| formula | symmetry | system | functional | result |
|---|---|---|---|---|
| FrRuF6 | R-3m, no. 166 | - | DFT-PBEsol | net moment 0.38 μB/atom |
| CsCdVCl6 | P312 | neutral Cl interstitial, 27-atom cell | TASK | net spin moment of the cell 5 μB; largest spin moment on one atom 1.970 μB |
| BaNb5O8 | P4/m, no. 83 | neutral niobium vacancy (4-fold site), 28-atom host supercell | r²SCAN+D3(BJ)-ATM | density of states within about 0.4 eV of the Fermi level 0.244 states/eV per atom |
| TaCo2In | Fm-3m | (110) surface, 6.4 Å film | DFT (r2SCAN) | mean distance to the nearest neighbour 2.599 Å; distance between the film's outermost nuclei 4.860 Å; shortest distance between two atoms 2.555 Å |